Calculated properties

We ran vdW-DF-cx on a (100)-oriented NbNiSi surface (Pnma) (film thickness 9.3 Å) (remark: doubtful: it includes the strain energy of another functional's geometry) and found that its surface formation energy is 3.43 J m-2. When a (111)-oriented Cs₂ThCl₆ surface (Fm-3m) (film thickness 18.5 Å) is calculated with PBEsol, the surface formation energy is 0.04 J m-2. We ran PBEsol on a (11-20)-oriented Nb₄AuSiC₂ surface (P-6m2) (film thickness 6.3 Å) and found that its surface formation energy is 2.56 J m-2. When a (11-20)-oriented ordered AlP₀.₂₅As₀.₇₅ surface (P3m1) (film thickness 6.0 Å) is calculated with HSE06, the surface formation energy is 0.82 J m-2. We ran HSE06 on the (110) surface of Sc3Ni2Ga (P4/mmm) (11.2 Å film) (remark: doubtful: it includes the strain energy of another functional's geometry) and found that its surface formation energy is 1.35 J m-2. When a (100)-oriented TiCoNiZn surface (I-4m2) (film thickness 3.8 Å) is calculated with r2SCAN+rVV10, the surface formation energy is 2.50 J m-2. We ran HSE06 on a (11-20)-oriented TiV₂NiSi₂ surface (R-3m) (film thickness 3.7 Å) (remark: doubtful: it includes the strain energy of another functional's geometry) and found that its surface formation energy is 1.44 J m-2. When a (100)-oriented Sc₄RuCo surface (I422) (film thickness 9.4 Å) is calculated with HSE06 (remark: doubtful: it includes the strain energy of another functional's geometry), the surface formation energy is 1.12 J m-2. We ran PBEsol on a (111)-oriented TiRh₃ surface (Pm-3m) (film thickness 11.0 Å) and found that its surface formation energy is 2.49 J m-2. When a (110)-oriented Fr₂Te₃ surface (Cmc2₁) (film thickness 13.9 Å) is calculated with PET-MAD-S 1.6 (machine-learned potential), the surface formation energy is 0.19 J m-2. When a (010)-oriented PdTeSe surface (P2₁/m) (film thickness 5.9 Å) is calculated with HSE12s (remark: doubtful: it includes the strain energy of another functional's geometry), the surface formation energy is 0.63 J m-2. We ran PBEsol on a (11-20)-oriented ordered Mg₀.₄Zn₀.₆Se₀.₈Te₀.₂ surface (R3m) (film thickness 8.2 Å) and found that its surface formation energy is 0.34 J m-2. When a (001)-oriented TiNi₄P₂ surface (P4₂/mnm) (film thickness 8.8 Å) is calculated with PET-OMat-S (machine-learned potential), the surface formation energy is 1.90 J m-2. When a (0001)-oriented MnAu₃ surface (P6₃/mmc) (film thickness 4.7 Å) is calculated with SevenNet-l3i5 (machine-learned potential) (remark: not the ground state), the surface formation energy is 0.63 J m-2. We ran PBEsol on a (110)-oriented Ca₃Mg₄Sc surface (P4/mmm) (film thickness 5.3 Å) and found that its surface formation energy is 0.70 J m-2. We ran PET-OMat-S (machine-learned potential) on a (110)-oriented Zr₃Fe₂Ir surface (P4/mmm) (film thickness 9.0 Å) and found that its surface formation energy is 1.64 J m-2. We ran PBEsol on a (110)-oriented TiVZn₄ surface (P4/mmm) (film thickness 7.7 Å) and found that its surface formation energy is 1.71 J m-2. When a (110)-oriented VCo₈ surface (I4/mmm) (film thickness 20.9 Å) is calculated with PBEsol (remark: doubtful), the surface formation energy is 3.01 J m-2. When a (11-20)-oriented La₆Co₂Pd surface (P-31m) (film thickness 3.5 Å) is calculated with PBEsol, the surface formation energy is 0.92 J m-2. We ran HSE06 on a (110)-oriented Sc₄AgZn₅ surface (P4/mmm) (film thickness 4.6 Å) (remark: doubtful: it includes the strain energy of another functional's geometry) and found that its surface formation energy is 1.27 J m-2. We ran r²SCAN on a (11-20)-oriented Fe₂Co surface (P-6m2) (film thickness 6.1 Å) (remark: doubtful: the reference from which the result counts may be unsound) and found that its surface formation energy is -0.66 J m-2. When a (110)-oriented Ti₄TaAl₅ surface (P2/m) (film thickness 10.3 Å) is calculated with r²SCAN, the surface formation energy is 2.22 J m-2. When a (001)-oriented RuCoAl surface (Cmcm) (film thickness 4.2 Å) is calculated with PBEsol, the surface formation energy is 2.07 J m-2. When a (100)-oriented SrAgZn₂In surface (Imm2) (film thickness 8.6 Å) is calculated with BEEF-vdW (remark: doubtful: it includes the strain energy of another functional's geometry), the surface formation energy is 0.67 J m-2. We ran r2SCAN+SOC on a (110)-oriented TiTaMo₂ surface (P4mm) (film thickness 8.9 Å) (remark: doubtful: it includes the strain energy of another functional's geometry) and found that its surface formation energy is 2.56 J m-2. When a (11-20)-oriented Ni₂AgAl₃ surface (P3m1) (film thickness 4.2 Å) is calculated with EAM (force field), the surface formation energy is 1.33 J m-2. When a (11-20)-oriented KMg₂Cd₂As₃ surface (R-3m) (film thickness 11.0 Å) is calculated with LDA (remark: doubtful: it includes the strain energy of another functional's geometry), the surface formation energy is 0.60 J m-2. We ran WC on a (10-10)-oriented FeGa₂Al₆ surface (P-62m) (film thickness 12.1 Å) (remark: doubtful: it includes the strain energy of another functional's geometry) and found that its surface formation energy is 0.96 J m-2. When a (001)-oriented PuPt surface (Cmcm) (film thickness 8.5 Å) is calculated with LDA (remark: doubtful: it includes the strain energy of another functional's geometry), the surface formation energy is 1.57 J m-2. We ran PBEsol+SOC on the (100) surface of U2Ni2Sn (P4/mbm) (6.7 Å film) and found that its surface formation energy is 1.85 J m-2. When a (010)-oriented SiS₂ surface (Pna2₁) (film thickness 11.6 Å) is calculated with GAM, the surface formation energy is 0.50 J m-2. We ran HSE06 on a (001)-oriented Ta₂Pt₄Ni₃ surface (C2/m) (film thickness 15.1 Å) (remark: doubtful: it includes the strain energy of another functional's geometry) and found that its surface formation energy is 2.51 J m-2.